Pt5HgP [P4/mmm], structure optimized with r2SCAN by r²SCAN → ballistic conductance per area (across the (001) plane) 0.438 ×10¹⁵ S/m², ballistic conductance per area (across the (100) plane) 0.486 ×10¹⁵ S/m², ballistic conductance per area (across the (110) plane) 0.480 ×10¹⁵ S/m², ballistic conductance per area (across the (101) plane) 0.487 ×10¹⁵ S/m², ballistic conductance per area (across the (111) plane) 0.488 ×10¹⁵ S/m²
nickel diantimonide [Pnnm], r2SCAN-relaxed structure, c < a < b by GGA-PBEsol → ballistic conductance per area (across the (111) plane) 0.569 ×10¹⁵ S/m²
La5Ni2Al3 [Cmcm], relaxed using the r2SCAN functional, b the shortest axis and a the longest by HSE → ballistic conductance per area (across the (111) plane) 0.251 ×10¹⁵ S/m²
NbBe12 [I4/mmm], structure optimized with r2SCAN by HSE → ballistic conductance per area (across the (001) plane) 0.583 ×10¹⁵ S/m², ballistic conductance per area (across the (100) plane) 0.380 ×10¹⁵ S/m², ballistic conductance per area (across the (110) plane) 0.400 ×10¹⁵ S/m², ballistic conductance per area (across the (101) plane) 0.540 ×10¹⁵ S/m², ballistic conductance per area (across the (111) plane) 0.512 ×10¹⁵ S/m²
ScAlGe [Cmcm], structure optimized with r2SCAN, axes chosen so that b > c > a by HSE → ballistic conductance per area (across the (001) plane) 0.330 ×10¹⁵ S/m², ballistic conductance per area (across the (100) plane) 0.477 ×10¹⁵ S/m², ballistic conductance per area (across the (010) plane) 0.317 ×10¹⁵ S/m², ballistic conductance per area (across the (110) plane) 0.461 ×10¹⁵ S/m², ballistic conductance per area (across the (101) plane) 0.432 ×10¹⁵ S/m², ballistic conductance per area (across the (011) plane) 0.336 ×10¹⁵ S/m²
LuCoGe2 [Cmcm], structure optimized with r2SCAN, axes chosen so that b > c > a by r²SCAN + spin-orbit coupling → ballistic conductance per area (across the (111) plane) 0.669 ×10¹⁵ S/m²
LiIn [Fd-3m], structure optimized with r2SCAN by HSE (remark: the lattice has imaginary phonons at 295 K in one or more functionals) → ballistic conductance per area (across the (001) plane) 0.163 ×10¹⁵ S/m², ballistic conductance per area (across the (110) plane) 0.163 ×10¹⁵ S/m², ballistic conductance per area (across the (111) plane) 0.160 ×10¹⁵ S/m²
Ru2Al3 [I4/mmm] by LAK (remark: not checked against measurements) → ballistic conductance per area (across the (001) plane) 0.285 ×10¹⁵ S/m², ballistic conductance per area (across the (100) plane) 0.485 ×10¹⁵ S/m², ballistic conductance per area (across the (110) plane) 0.510 ×10¹⁵ S/m², ballistic conductance per area (across the (101) plane) 0.478 ×10¹⁵ S/m², ballistic conductance per area (across the (111) plane) 0.507 ×10¹⁵ S/m², ballistic conductance per area (mean over all planes) 0.439 ×10¹⁵ S/m²
LaZnGa [P63/mmc], r2SCAN structure by r²SCAN → ballistic conductance per area (across the (0001) plane) 0.183 ×10¹⁵ S/m², ballistic conductance per area (across the (10-10) plane) 0.241 ×10¹⁵ S/m², ballistic conductance per area (across the (11-20) plane) 0.249 ×10¹⁵ S/m², ballistic conductance per area (across the (10-11) plane) 0.248 ×10¹⁵ S/m²
Ta2OsB2 [P4/mnc], structure optimized with r2SCAN by r²SCAN + spin-orbit coupling → ballistic conductance per area (across the (001) plane) 0.391 ×10¹⁵ S/m², ballistic conductance per area (across the (100) plane) 0.304 ×10¹⁵ S/m², ballistic conductance per area (across the (110) plane) 0.304 ×10¹⁵ S/m², ballistic conductance per area (across the (101) plane) 0.353 ×10¹⁵ S/m², ballistic conductance per area (across the (111) plane) 0.338 ×10¹⁵ S/m²
TaPtTe5 [Cmcm], r2SCAN-optimized geometry with lattice parameters a < b < c by r²SCAN + spin-orbit coupling (remark: without dispersion, so weakly bound layers or chains may lie too far apart) → ballistic conductance per area (across the (111) plane) 0.228 ×10¹⁵ S/m²
MgNiGe [Pnma] by LAK (remark: not checked against measurements) → ballistic conductance per area (across the (001) plane) 0.486 ×10¹⁵ S/m², ballistic conductance per area (across the (100) plane) 0.407 ×10¹⁵ S/m², ballistic conductance per area (across the (010) plane) 0.641 ×10¹⁵ S/m², ballistic conductance per area (across the (110) plane) 0.587 ×10¹⁵ S/m², ballistic conductance per area (across the (101) plane) 0.467 ×10¹⁵ S/m², ballistic conductance per area (across the (011) plane) 0.625 ×10¹⁵ S/m²
Ru2B3 [P63/mmc] by TASK (remark: not checked against measurements) → ballistic conductance per area (across the (0001) plane) 0.353 ×10¹⁵ S/m², ballistic conductance per area (across the (10-10) plane) 0.513 ×10¹⁵ S/m², ballistic conductance per area (across the (11-20) plane) 0.543 ×10¹⁵ S/m², ballistic conductance per area (across the (10-11) plane) 0.525 ×10¹⁵ S/m², ballistic conductance per area (mean over all planes) 0.513 ×10¹⁵ S/m²
NaCu4Sb2 [R-3m], structure optimized with r2SCAN by r²SCAN + spin-orbit coupling → ballistic conductance per area (across the (0001) plane) 0.0458 ×10¹⁵ S/m², ballistic conductance per area (across the (10-10) plane) 0.462 ×10¹⁵ S/m², ballistic conductance per area (across the (11-20) plane) 0.438 ×10¹⁵ S/m², ballistic conductance per area (across the (10-11) plane) 0.457 ×10¹⁵ S/m²
La3Te4 [I-43d], structure optimized with r2SCAN by HSE (remark: without dispersion, so weakly bound layers or chains may lie too far apart) → ballistic conductance per area (across the (001) plane) 0.252 ×10¹⁵ S/m², ballistic conductance per area (across the (110) plane) 0.255 ×10¹⁵ S/m², ballistic conductance per area (across the (111) plane) 0.265 ×10¹⁵ S/m²
TiRhSi [Pnma], r2SCAN structure, axes b < a < c by HSE → ballistic conductance per area (across the (111) plane) 0.485 ×10¹⁵ S/m²
YRh2Ge2 [I4/mmm], structure optimized with r2SCAN by LAK → ballistic conductance per area (across the (001) plane) 0.557 ×10¹⁵ S/m², ballistic conductance per area (across the (100) plane) 0.387 ×10¹⁵ S/m², ballistic conductance per area (across the (110) plane) 0.375 ×10¹⁵ S/m², ballistic conductance per area (across the (101) plane) 0.415 ×10¹⁵ S/m², ballistic conductance per area (across the (111) plane) 0.399 ×10¹⁵ S/m²
LaNi4Si [Cmmm], r2SCAN-relaxed structure, c < a < b by LAK → ballistic conductance per area (across the (111) plane) 0.588 ×10¹⁵ S/m²
Re3N [P-6m2], structure optimized with r2SCAN by r²SCAN → ballistic conductance per area (across the (0001) plane) 0.986 ×10¹⁵ S/m², ballistic conductance per area (across the (10-10) plane) 0.729 ×10¹⁵ S/m², ballistic conductance per area (across the (11-20) plane) 0.740 ×10¹⁵ S/m², ballistic conductance per area (across the (10-11) plane) 0.818 ×10¹⁵ S/m²
Y3GaC [Pm-3m], structure optimized with r2SCAN by HSE (remark: its Fermi surface is small, so slight doping could change this greatly) → ballistic conductance per area (across the (001) plane) 0.0291 ×10¹⁵ S/m², ballistic conductance per area (across the (110) plane) 0.0264 ×10¹⁵ S/m², ballistic conductance per area (across the (111) plane) 0.0269 ×10¹⁵ S/m²
Y3AlC3 [Pmma], r2SCAN structure, axes b < a < c by HSE (remark: without dispersion, so weakly bound layers or chains may lie too far apart) → ballistic conductance per area (across the (001) plane) 0.199 ×10¹⁵ S/m², ballistic conductance per area (across the (100) plane) 0.309 ×10¹⁵ S/m², ballistic conductance per area (across the (010) plane) 0.306 ×10¹⁵ S/m², ballistic conductance per area (across the (110) plane) 0.347 ×10¹⁵ S/m², ballistic conductance per area (across the (101) plane) 0.295 ×10¹⁵ S/m², ballistic conductance per area (across the (011) plane) 0.300 ×10¹⁵ S/m²
β-nickel monoaluminide by GGA-PBEsol (remark: not checked against measurements) → ballistic conductance per area (across the (001) plane) 0.993 ×10¹⁵ S/m², ballistic conductance per area (across the (110) plane) 1.03 ×10¹⁵ S/m², ballistic conductance per area (across the (111) plane) 1.08 ×10¹⁵ S/m², ballistic conductance per area (mean over all planes) 1.04 ×10¹⁵ S/m²
Zr5Pd9P7 [Amm2], structure optimized with r2SCAN, axes chosen so that b > c > a by HSE → ballistic conductance per area (across the (111) plane) 0.161 ×10¹⁵ S/m²
Zr3In [Pm-3m], structure optimized with r2SCAN by GGA-PBEsol → ballistic conductance per area (across the (001) plane) 0.498 ×10¹⁵ S/m², ballistic conductance per area (across the (110) plane) 0.506 ×10¹⁵ S/m², ballistic conductance per area (across the (111) plane) 0.487 ×10¹⁵ S/m²
BaPd5 [P6/mmm], structure optimized with r2SCAN by r²SCAN + spin-orbit coupling → ballistic conductance per area (across the (0001) plane) 0.755 ×10¹⁵ S/m², ballistic conductance per area (across the (10-10) plane) 0.517 ×10¹⁵ S/m², ballistic conductance per area (across the (11-20) plane) 0.520 ×10¹⁵ S/m², ballistic conductance per area (across the (10-11) plane) 0.721 ×10¹⁵ S/m²
rock salt scandium monoantimonide, structure optimized with r2SCAN by r²SCAN + spin-orbit coupling (remark: without dispersion, so weakly bound layers or chains may lie too far apart) → ballistic conductance per area (across the (001) plane) 0.147 ×10¹⁵ S/m², ballistic conductance per area (across the (110) plane) 0.150 ×10¹⁵ S/m², ballistic conductance per area (across the (111) plane) 0.152 ×10¹⁵ S/m²
LuRu [Pm-3m] by RPBE (remark: not checked against measurements) → ballistic conductance per area (across the (001) plane) 0.992 ×10¹⁵ S/m², ballistic conductance per area (across the (110) plane) 1.10 ×10¹⁵ S/m², ballistic conductance per area (across the (111) plane) 1.13 ×10¹⁵ S/m², ballistic conductance per area (mean over all planes) 1.08 ×10¹⁵ S/m²
hcp elemental cadmium [P63/mmc], structure optimized with r2SCAN by r²SCAN + spin-orbit coupling → ballistic conductance per area (across the (0001) plane) 0.569 ×10¹⁵ S/m², ballistic conductance per area (across the (10-10) plane) 0.568 ×10¹⁵ S/m², ballistic conductance per area (across the (11-20) plane) 0.611 ×10¹⁵ S/m², ballistic conductance per area (across the (10-11) plane) 0.596 ×10¹⁵ S/m²
KCu4Sb2 [R-3m], structure optimized with r2SCAN by LAK → ballistic conductance per area (across the (0001) plane) 0.0213 ×10¹⁵ S/m², ballistic conductance per area (across the (10-10) plane) 0.423 ×10¹⁵ S/m², ballistic conductance per area (across the (11-20) plane) 0.403 ×10¹⁵ S/m², ballistic conductance per area (across the (10-11) plane) 0.419 ×10¹⁵ S/m²
Mo3CoB3 [Cmcm], r2SCAN-optimized geometry with lattice parameters a < b < c by GGA-PBEsol → ballistic conductance per area (across the (001) plane) 0.540 ×10¹⁵ S/m², ballistic conductance per area (across the (100) plane) 0.498 ×10¹⁵ S/m², ballistic conductance per area (across the (010) plane) 0.386 ×10¹⁵ S/m², ballistic conductance per area (across the (110) plane) 0.493 ×10¹⁵ S/m², ballistic conductance per area (across the (101) plane) 0.505 ×10¹⁵ S/m², ballistic conductance per area (across the (011) plane) 0.469 ×10¹⁵ S/m²
SnNbS2 [P63/mmc], structure optimized with r2SCAN by r²SCAN → ballistic conductance per area (across the (0001) plane) 0.101 ×10¹⁵ S/m², ballistic conductance per area (across the (10-10) plane) 0.382 ×10¹⁵ S/m², ballistic conductance per area (across the (11-20) plane) 0.364 ×10¹⁵ S/m², ballistic conductance per area (across the (10-11) plane) 0.381 ×10¹⁵ S/m²
SrIr2B2 [Fddd], r2SCAN structure, axes a < b < c by r²SCAN + spin-orbit coupling → ballistic conductance per area (across the (001) plane) 0.108 ×10¹⁵ S/m², ballistic conductance per area (across the (100) plane) 0.154 ×10¹⁵ S/m², ballistic conductance per area (across the (010) plane) 0.227 ×10¹⁵ S/m², ballistic conductance per area (across the (110) plane) 0.179 ×10¹⁵ S/m², ballistic conductance per area (across the (101) plane) 0.160 ×10¹⁵ S/m², ballistic conductance per area (across the (011) plane) 0.193 ×10¹⁵ S/m²